DFT results

Q: What does harmonic transition-state theory on rev-vdW-DF2 give for the reaction cyclo[C(CF3)CHC(CF3)OSiO]* → SiOC(CF3)(CHC(CF3)(O))* on Cu(111) (remark: this method missed its lab check on barriers; only an estimate, as no saddle converged)?
A: The log10 of the forward rate constant in s⁻¹ (200 °C) is 3.0, the log10 of the forward rate constant in s⁻¹ (300 °C) is 4.7, the log10 of the forward rate constant in s⁻¹ (400 °C) is 6.0 and the log10 of the backward rate constant in s⁻¹ (300 °C) is 13.1.

Task: estimate the harmonic transition-state theory on r2SCAN+rVV10//rev-vdW-DF2 result for the dissociation of adsorbed WOCl$_4$ into adsorbed WOCl$_3$ and Cl on H-covered, Si-terminated tetragonal WSi$_2$(112) (7.2 H nm⁻²) (supercell area of 1.24 nm²) (remark: the same calculation in rev-vdW-DF2 missed its lab check on clean surfaces' barriers; the layer rearranges into a higher form than its reference, and a lower one may exist; DFT didn't follow the whole path; may be too fast, as any rise to the separated fragments isn't counted).
Answer: log10 of the forward rate constant in s⁻¹ (200 °C) 5.2, log10 of the forward rate constant in s⁻¹ (300 °C) 6.5 and log10 of the forward rate constant in s⁻¹ (400 °C) 7.5

Task: estimate the harmonic transition-state theory on rev-vdW-DF2 result for CH$_3$CH(CH$_3$)NCCH$_3$* → CH$_3$C(CH$_3$)NCCH$_3$* + H* on the Al-terminated Ni$_2$Al$_3$(10$\bar{1}$1) surface (remark: this method missed its lab check on barriers).
Answer: log10 of the forward rate constant in s⁻¹ (200 °C) 2.2, log10 of the forward rate constant in s⁻¹ (300 °C) 4.1, log10 of the forward rate constant in s⁻¹ (400 °C) 5.5 and log10 of the backward rate constant in s⁻¹ (300 °C, per site at unit coverages) 5.8

Q: What does harmonic transition-state theory on optB88-vdW//rev-vdW-DF2 give for Al(CH$_3$)$_3$Cl* → Al(CH$_3$)$_3$* + Cl* on the Al-terminated NiAl(100) surface (remark: the same calculation in rev-vdW-DF2 missed its lab check on barriers; a bond is so stretched that an adsorbate may be little more than its pieces)?
A: The log10 of the forward rate constant in s⁻¹ (200 °C) is 12.3, the log10 of the forward rate constant in s⁻¹ (300 °C) is 12.3 and the log10 of the forward rate constant in s⁻¹ (400 °C) is 12.3.

Task: estimate the harmonic transition-state theory on r2SCAN+rVV10//rev-vdW-DF2 result for the reaction CH3CH2I* → CH2CH2I* + H* on Ir(111) precovered with 1.9 hfac per nm² (1.61 nm² cell, hfac: hexafluoroacetylacetonate) (remark: the same calculation in rev-vdW-DF2 missed its lab check on clean surfaces' barriers).
Answer: log10 of the forward rate constant in s⁻¹ (200 °C) 4.4, log10 of the forward rate constant in s⁻¹ (300 °C) 5.8, log10 of the forward rate constant in s⁻¹ (400 °C) 6.7 and log10 of the backward rate constant in s⁻¹ (300 °C, per site at unit coverages) 5.7

Task: estimate the harmonic transition-state theory on RPBE//rev-vdW-DF2 result for the reaction Hf(CH3O)(MeCp)2(NH)* → Hf(CH3O)(MeCp)2* + NH* on Hf/N-terminated HfN(100).
Answer: log10 of the forward rate constant in s⁻¹ (200 °C) -3.1, log10 of the forward rate constant in s⁻¹ (300 °C) -0.5, log10 of the forward rate constant in s⁻¹ (400 °C) 1.3 and log10 of the backward rate constant in s⁻¹ (300 °C, per site at unit coverages) 7.7

Q: What does harmonic transition-state theory on r2SCAN+rVV10//rev-vdW-DF2 give for CH$_3$CH(CH$_3$)OH(ads) → CH$_3$CH(CH$_2$)OH(ads) + H(ads) on Me-amd-precovered (3.1 nm⁻²) Ru(0001) (1.59 nm² cell, Me-amd: N,N'-dimethylacetamidinate) (remark: the same calculation in rev-vdW-DF2 missed its lab check on clean surfaces' barriers; the barrier may be too high, as the path starts above the reactants' lowest state; may be too fast, as any rise to the separated fragments isn't counted)?
A: The log10 of the forward rate constant in s⁻¹ (200 °C) is -0.1, the log10 of the forward rate constant in s⁻¹ (300 °C) is 1.8, the log10 of the forward rate constant in s⁻¹ (400 °C) is 3.1 and the log10 of the reaction probability per collision from the gas (300 °C, if the layer doesn't block it) is -10.3.

Q: What does harmonic transition-state theory on r2SCAN+rVV10//rev-vdW-DF2 give for the reaction MoO2(acac)2* + O* → MoO2(acac)* + CH3C(O)2CHC(CH3)O* on Mo(321) (acac: acetylacetonate) (remark: the same calculation in rev-vdW-DF2 missed its lab check on barriers; a lower path, on which other bonds change too, may exist; the barrier may be far too high, as the path may not begin at the reactant's lowest pose; only an estimate, as no saddle converged)?
A: The log10 of the forward rate constant in s⁻¹ (200 °C, per site at unit coverages) is -12.1, the log10 of the forward rate constant in s⁻¹ (300 °C, per site at unit coverages) is -7.8, the log10 of the forward rate constant in s⁻¹ (400 °C, per site at unit coverages) is -4.8 and the log10 of the backward rate constant in s⁻¹ (300 °C, per site at unit coverages) is -12.8.

Task: estimate the harmonic transition-state theory on optB88-vdW//rev-vdW-DF2 result for the dissociation of adsorbed HCN into adsorbed CN and H on Al/Ir-terminated IrAl(110) with 15.6 preadsorbed Al atoms per nm² (supercell area of 1.02 nm²) (remark: the same calculation in rev-vdW-DF2 missed its lab check on clean surfaces' barriers).
Answer: log10 of the forward rate constant in s⁻¹ (200 °C) -5.7, log10 of the forward rate constant in s⁻¹ (300 °C) -2.4, log10 of the forward rate constant in s⁻¹ (400 °C) -0.1 and log10 of the reaction probability per collision from the gas (300 °C) -3.8

Task: estimate the harmonic transition-state theory on RPBE//rev-vdW-DF2 result for the reaction Rh(CH2CHCH2)(CO)2* → Rh(CH2CHCH)(CO)2* + H* on Al/Rh-terminated RhAl(110) precovered with 4.0 C2H5 per nm² (1.01 nm² cell) (remark: the layer rearranges into a higher form than its reference, and a lower one may exist; the barrier may be too high, as the path starts above the reactants' lowest state; may be too fast, as any rise to the separated fragments isn't counted; the reactant is unbound in this method, so this means little).
Answer: log10 of the forward rate constant in s⁻¹ (200 °C) -4.9, log10 of the forward rate constant in s⁻¹ (300 °C) -1.8 and log10 of the forward rate constant in s⁻¹ (400 °C) 0.4

Task: estimate the harmonic transition-state theory on rev-vdW-DF2 result for the reaction Ru(C6H6)(chd)* → Ru(chd)* + C6H6* on Al-terminated RuAl(100) precovered with 16.1 H per nm² (1.61 nm² cell, chd: 1,3-cyclohexadiene) (remark: this method missed its lab check on clean surfaces' barriers; DFT didn't follow the whole path; may be too fast, as any rise to the separated fragments isn't counted).
Answer: log10 of the forward rate constant in s⁻¹ (200 °C) -0.1, log10 of the forward rate constant in s⁻¹ (300 °C) 2.3 and log10 of the forward rate constant in s⁻¹ (400 °C) 3.9

Task: estimate the harmonic transition-state theory on RPBE//rev-vdW-DF2 result for the reaction Mo(C6H6)* → Mo(cyclo[CCHCHCHCHCH])* + H* on Si-terminated Mo3Si(110) precovered with 17.7 Si per nm² (supercell area of 1.35 nm²) (remark: the barrier may be far too high, as the path may not begin at the reactant's lowest pose; the surface itself rearranges; the search may have missed a lower arrangement of the layer; the barrier may be too low, as DFT didn't follow the whole path).
Answer: log10 of the forward rate constant in s⁻¹ (200 °C) 0.7, log10 of the forward rate constant in s⁻¹ (300 °C) 3.0 and log10 of the forward rate constant in s⁻¹ (400 °C) 4.7

Task: estimate the harmonic transition-state theory on rev-vdW-DF2 result for the surface reaction Pt(CH$_2$CHCH$_2$)$_2$* → Pt(CH$_2$CHCH$_2$)(CH$_2$CHCH)* + H* over PtSi(011), Si-terminated, axes b < a < c, with a preadsorbed Pt density of 17.7 per nm² (supercell area of 1.58 nm²) (remark: this method missed its lab check on clean surfaces' barriers; the surface itself rearranges; DFT didn't follow the whole path; may be too fast, as any rise to the separated fragments isn't counted).
Answer: log10 of the forward rate constant in s⁻¹ (200 °C) 0.2, log10 of the forward rate constant in s⁻¹ (300 °C) 2.4 and log10 of the forward rate constant in s⁻¹ (400 °C) 3.9

Q: What does harmonic transition-state theory on optB88-vdW//rev-vdW-DF2 give for the reaction Ti(CH3)2Cp2* → Ti(CH3)2(Cp)* + (Cp)* on Si/Ti-terminated C54-TiSi2(131) (axes a < b < c) (remark: the same calculation in rev-vdW-DF2 missed its lab check on barriers; only an estimate, as no saddle converged)?
A: The log10 of the forward rate constant in s⁻¹ (200 °C) is 3.1, the log10 of the forward rate constant in s⁻¹ (300 °C) is 5.2, the log10 of the forward rate constant in s⁻¹ (400 °C) is 6.8, the log10 of the backward rate constant in s⁻¹ (300 °C, per site at unit coverages) is -12.7 and the log10 of the reaction probability per collision from the gas (300 °C) is 0.0.

Q: What does harmonic transition-state theory on RPBE//rev-vdW-DF2 give for the reaction HI* → H* + I* on Ni-terminated δ-Ni2Si(100) (axes b < a < c) precovered with 6.7 I per nm² (supercell area of 1.05 nm²) (remark: the barrier may be too high, as the path starts above the reactants' lowest state; the saddle is mainly another motion than the bond's breaking; the reactant is unbound in this method, so this means little)?
A: The log10 of the forward rate constant in s⁻¹ (200 °C) is 9.9, the log10 of the forward rate constant in s⁻¹ (300 °C) is 10.4 and the log10 of the forward rate constant in s⁻¹ (400 °C) is 10.7.

Q: What does harmonic transition-state theory on RPBE//rev-vdW-DF2 give for Hf(CH$_3$NCH$_2$)(ads) → Hf(ads) + CH$_3$NCH$_2$(ads) on HfSi(210) (b < c < a), Si termination (remark: the saddle has no imaginary mode on a rigid slab)?
A: The log10 of the forward rate constant in s⁻¹ (200 °C) is -6.6, the log10 of the forward rate constant in s⁻¹ (300 °C) is -3.4, the log10 of the forward rate constant in s⁻¹ (400 °C) is -1.1 and the log10 of the backward rate constant in s⁻¹ (300 °C, per site at unit coverages) is 10.8.

Q: What does harmonic transition-state theory on r2SCAN+rVV10//rev-vdW-DF2 give for the splitting of surface-bound N$_2$H$_4$ into surface-bound NH$_2$NH and H on the rhodium (111) surface already carrying 1.9 cyclopentadienyl ligands per square nanometer (supercell area of 1.57 nm²) (remark: the same calculation in rev-vdW-DF2 missed its lab check on clean surfaces' barriers; the slab's lower magnetic state isn't used)?
A: The log10 of the forward rate constant in s⁻¹ (200 °C) is 5.5, the log10 of the forward rate constant in s⁻¹ (300 °C) is 6.6, the log10 of the forward rate constant in s⁻¹ (400 °C) is 7.4 and the log10 of the backward rate constant in s⁻¹ (300 °C, per site at unit coverages) is 2.1.

Task: estimate the harmonic transition-state theory on optB88-vdW//rev-vdW-DF2 result for the reaction SiI2OC(CH3)(CHC(CH3)(O))* → acac* + SiI2* on Ni/Si-terminated NiSi(010) (axes b < a < c) (acac: acetylacetonate) (remark: the same calculation in rev-vdW-DF2 missed its lab check on barriers; the saddle has no imaginary mode on a rigid slab; the barrier may be too low, as DFT didn't follow the whole path).
Answer: log10 of the forward rate constant in s⁻¹ (200 °C) 3.8, log10 of the forward rate constant in s⁻¹ (300 °C) 5.4, log10 of the forward rate constant in s⁻¹ (400 °C) 6.5 and log10 of the backward rate constant in s⁻¹ (300 °C, per site at unit coverages) -0.8

Task: estimate the harmonic transition-state theory on optB88-vdW//rev-vdW-DF2 result for dissociation of adsorbed CHCHCHCHCHCCHCH into adsorbed CHCHCHCHCCHCH and CH on Al/Cu-terminated η2-CuAl(001) (axis setting b < c < a) (remark: the same calculation in rev-vdW-DF2 missed its lab check on barriers).
Answer: log10 of the forward rate constant in s⁻¹ (200 °C) -4.5, log10 of the forward rate constant in s⁻¹ (300 °C) -1.5, log10 of the forward rate constant in s⁻¹ (400 °C) 0.6 and log10 of the backward rate constant in s⁻¹ (300 °C, per site at unit coverages) 1.7

Q: What does harmonic transition-state theory on optB88-vdW//rev-vdW-DF2 give for the elementary step NH* + O* → OH* + N* on Ti$_5$Si$_3$(0001) with mixed Si/Ti termination (remark: the same calculation in rev-vdW-DF2 missed its lab check on barriers; the program warned about an electronic state; an adsorbed atom has sunk below the surface; a much lower path may exist)?
A: The log10 of the forward rate constant in s⁻¹ (200 °C, per site at unit coverages) is -23.2, the log10 of the forward rate constant in s⁻¹ (300 °C, per site at unit coverages) is -17.0, the log10 of the forward rate constant in s⁻¹ (400 °C, per site at unit coverages) is -12.5 and the log10 of the backward rate constant in s⁻¹ (300 °C, per site at unit coverages) is -19.2.

Q: What does harmonic transition-state theory on rev-vdW-DF2 give for the reaction AlClI3* → AlI3* + Cl* on Al/Cu-terminated θ-CuAl2(101) (remark: this method missed its lab check on barriers; the path may rise further; only an estimate, as no saddle converged; further bonds break past the saddle)?
A: The log10 of the forward rate constant in s⁻¹ (200 °C) is 10.3, the log10 of the forward rate constant in s⁻¹ (300 °C) is 10.7, the log10 of the forward rate constant in s⁻¹ (400 °C) is 11.0 and the log10 of the backward rate constant in s⁻¹ (300 °C, per site at unit coverages) is 5.0.

Q: What does harmonic transition-state theory on optB88-vdW//rev-vdW-DF2 give for the reaction SiIN(C(CH3)(NCH3))(CH3)* → Me-amd* + SiI* on Sc/Si-terminated ScSi(010) (axes c < a < b) (Me-amd: N,N'-dimethylacetamidinate) (remark: the same calculation in rev-vdW-DF2 missed its lab check on barriers; the path may rise further; the barrier may be far too high, as the path may not begin at the reactant's lowest pose; only an estimate, as no saddle converged; further bonds break past the saddle)?
A: The log10 of the forward rate constant in s⁻¹ (200 °C) is 1.4, the log10 of the forward rate constant in s⁻¹ (300 °C) is 3.3, the log10 of the forward rate constant in s⁻¹ (400 °C) is 4.7 and the log10 of the backward rate constant in s⁻¹ (300 °C, per site at unit coverages) is -9.6.

Q: What does harmonic transition-state theory on r2SCAN+rVV10//rev-vdW-DF2 give for the surface step Co(CO)$_3$(NO)(ads) → Co(CO)$_2$(NO)(ads) + CO(ads) on Co/Si-terminated CoSi(100) with a preadsorbed Cl coverage of 6.8 nm⁻² (supercell area of 1.17 nm²) (remark: the same calculation in rev-vdW-DF2 missed its lab check on clean surfaces' barriers; the surface itself rearranges; a bond is so stretched that an adsorbate may be little more than its pieces; the layer rearranges into a higher form than its reference, and a lower one may exist; the slab's lower magnetic state isn't used; may be too fast, as any rise to the separated fragments isn't counted)?
A: The log10 of the forward rate constant in s⁻¹ (200 °C) is -0.2, the log10 of the forward rate constant in s⁻¹ (300 °C) is 2.4 and the log10 of the forward rate constant in s⁻¹ (400 °C) is 4.2.

Q: What does harmonic transition-state theory on optB88-vdW//rev-vdW-DF2 give for *AlHF → *AlH + *F over Pt(111) (remark: the same calculation in rev-vdW-DF2 missed its lab check on barriers; the saddle has no imaginary mode on a rigid slab)?
A: The log10 of the forward rate constant in s⁻¹ (200 °C) is -5.3, the log10 of the forward rate constant in s⁻¹ (300 °C) is -2.3, the log10 of the forward rate constant in s⁻¹ (400 °C) is -0.2 and the log10 of the backward rate constant in s⁻¹ (300 °C, per site at unit coverages) is 11.0.

Task: estimate the harmonic transition-state theory on optB88-vdW//rev-vdW-DF2 result for the formation of SiH$_2$N(C(CH$_3$)(NCH(CH$_3$)$_2$))(CH(CH$_3$)$_2$)* and H* from SiH$_3$N(C(CH$_3$)(NCH(CH$_3$)$_2$))(CH(CH$_3$)$_2$)* on the CoSi$_2$(110) surface terminated by Co and Si atoms (remark: the same calculation in rev-vdW-DF2 missed its lab check on barriers; a lower, chelated state may have been missed; it probably has a faster way to split).
Answer: log10 of the forward rate constant in s⁻¹ (200 °C) 9.2, log10 of the forward rate constant in s⁻¹ (300 °C) 10.1 and log10 of the forward rate constant in s⁻¹ (400 °C) 10.8

Task: estimate the harmonic transition-state theory on r2SCAN+rVV10//rev-vdW-DF2 result for the reaction Al(C2H5)Br2* → AlBr2* + C2H5* on Al-terminated D023-ZrAl3(110) (remark: the same calculation in rev-vdW-DF2 missed its lab check on barriers; the saddle is mainly another motion than the bond's breaking).
Answer: log10 of the forward rate constant in s⁻¹ (200 °C) 9.3, log10 of the forward rate constant in s⁻¹ (300 °C) 9.9, log10 of the forward rate constant in s⁻¹ (400 °C) 10.2, log10 of the backward rate constant in s⁻¹ (300 °C, per site at unit coverages) 11.7 and log10 of the reaction probability per collision from the gas (300 °C) 0.0